Within HSE06-D3(BJ)//r²SCAN+rVV10, the etch step (*O)2SiF2 + HF(g) + H2O(g) → (*O)SiF3 + *OH + H2O(g) (HF breaking the Si-O back bond, with H2O as the proton's relay; once the site has reacted with 1 HF) on α-cristobalite SiO2(101) with 4.9 × 10¹⁴ NH2 cm⁻² (cell area 1.63 nm²) (remark: not checked against measurements; a better way to the gas may need less; the surface is metastable, as it has a lower form) is found to have an E_des of the gaseous product of 0.62 eV.
Within HSE06-D3(BJ)//r²SCAN+rVV10, the etch step (*N)2(*NH)Si(NH2) + HF(g) + NH3(g) → (*N)(*NH)SiF(NH2) + *NH + NH3(g) (HF breaking the Si-N back bond (to *N), with NH3 as the proton's relay) on β-phase Si3N4(0001) with mixed surface termination, 6.0 NH2 plus 6.0 NH per nm² (1.50 nm² supercell) (remark: not checked against measurements; a better way to the gas may need less) is found to have an energy change on desorption of the gaseous product of 0.31 eV.
The etch step *Ru + *OH + HBr(g) → *Ru-Br + H2O(g) (HBr turning OH into H2O; once the site has reacted with 1 HBr) on (110)-oriented RuO2 with a clean surface (1.18 nm² supercell) was studied in rev-vdW-DF2//r²SCAN+rVV10 (remark: not checked against measurements; a better way to the gas may need less; its electronic state is in doubt; r2SCAN+rVV10's magnetism here may be an artefact), where its energy change on desorption of the gaseous product equals 2.15 eV.
The etch step *IrF5 + *F → IrF6(g) (the Ir is an adatom, and takes F from the terrace) on Ir(111) with 8.8 F per nm² on its terrace (1.02 nm² cell) was studied in RPBE//r²SCAN+rVV10 (remark: not checked against measurements; the open-shell product is less sure; the path was followed in a higher electronic state), where its energy change on desorption of the gaseous product equals 0.43 eV.